GGA-PBEsol gives PtMn₂Ni₂ (P4/m) (1 + 1 superlattice) a reflectance at 589 nm of 59.43 %, a 589 nm extinction coefficient of 3.739, a RI at 193 nm of 1.124 and a 193 nm extinction coefficient of 1.882. GGA-PBEsol predicts that Cu3Ni3Sn2 (P-3m1) (2 + 2 superlattice) has a reflectance at 589 nm of 55.51 %, a RI at 589 nm of 2.286, a 589 nm extinction coefficient of 3.124, a RI at 193 nm of 1.496 and a 193 nm extinction coefficient of 2.219. LAK predicts that Ag5Sn (Cmmm) has a reflectance at 589 nm of 74.45 %, a RI at 589 nm of 1.483, a 589 nm extinction coefficient of 4.130, a RI at 193 nm of 0.860 and a 193 nm extinction coefficient of 1.361. optB86b-vdW gives orthorhombic nickel germanide (Pnma) a reflectance at 589 nm of 56.99 %, a RI at 589 nm of 3.228, a 589 nm extinction coefficient of 3.485, a RI at 193 nm of 1.095 and a 193 nm extinction coefficient of 2.436. LAK gives Pd₅Sn (Cmmm) a reflectance at 589 nm of 59.59 %, a RI at 589 nm of 2.289, a 589 nm extinction coefficient of 3.441, a RI at 193 nm of 1.160 and a 193 nm extinction coefficient of 1.494. GGA-PBEsol gives LaIr₂AsSi (I4mm) a reflectance at 589 nm of 45.12 %, a RI at 589 nm of 3.159, a 589 nm extinction coefficient of 2.394, a RI at 193 nm of 2.198 and a 193 nm extinction coefficient of 2.220. rSCAN predicts that BaAu₂Al₂ (P4/nmm) has a reflectance at 589 nm of 65.09 %, a 589 nm extinction coefficient of 3.801, a RI at 193 nm of 1.129 and a 193 nm extinction coefficient of 1.744. LAK gives Cr₂CN (P6̄m2) (1 + 1 superlattice) a reflectance at 589 nm of 60.87 %, a RI at 589 nm of 3.769, a 589 nm extinction coefficient of 3.973, a RI at 193 nm of 2.341 and a 193 nm extinction coefficient of 2.260. r²SCAN predicts that trigonal barium disilicide (P3̄m1) has a reflectance at 589 nm of 39.85 %, a RI at 589 nm of 3.377, a 589 nm extinction coefficient of 1.817, a RI at 193 nm of 1.023 and a 193 nm extinction coefficient of 2.205. r²SCAN gives Ta₃Al (Cmcm) a reflectance at 589 nm of 55.40 %, a RI at 589 nm of 3.616 and a RI at 193 nm of 1.583. GGA-PBEsol gives RbAuC₂ (P4/mmm) (remark: doubtful: two programs disagree under PBEsol) a reflectance at 589 nm of 23.07 %, a RI at 589 nm of 2.823 and a 589 nm extinction coefficient of 0.252. optPBE-vdW gives W6SnPb (Pm-3) (1 + 1 superlattice) a reflectance at 589 nm of 56.74 %, a RI at 589 nm of 4.479, a 589 nm extinction coefficient of 3.376, a RI at 193 nm of 2.061 and a 193 nm extinction coefficient of 2.605. PBEsol+D3 gives Hg₃S₂Se (Cc) a reflectance at 589 nm of 33.35 %, a RI at 589 nm of 3.338, a 589 nm extinction coefficient of 1.102, a RI at 193 nm of 2.192 and a 193 nm extinction coefficient of 1.324. GW (G₀W₀@r2SCAN) gives Mg₂SnGeO₆ (Amm2) (2 + 2 superlattice) a reflectance at 589 nm of 8.723 %, a RI at 589 nm of 1.838, a 589 nm extinction coefficient of 0.000, a RI at 193 nm of 2.089 and a 193 nm extinction coefficient of 0.226. r2SCAN-L gives ordered Zr₀.₅Ti₀.₅Te (P6̄m2) (1 + 1 superlattice) a reflectance at 589 nm of 41.56 %, a RI at 589 nm of 3.145, a 589 nm extinction coefficient of 2.085, a RI at 193 nm of 1.630 and a 193 nm extinction coefficient of 2.217. MVS gives NiIrGe₂ (Pmc2₁) (1 + 1 superlattice) a reflectance at 589 nm of 49.33 %, a RI at 589 nm of 3.545, a 589 nm extinction coefficient of 2.707, a RI at 193 nm of 1.878 and a 193 nm extinction coefficient of 2.472.